First-principles data

formula	symmetry	functional	result
Bi2Cu	C2/m	r²SCAN+rVV10	average Bader charge of Cu -0.15 e; average Bader charge of Bi 0.08 e
ScNiPd	C2/m	DFT (r2SCAN)	average Bader charge of Sc 1.56 e; average Bader charge of Ni -0.65 e; average Bader charge of Pd -0.90 e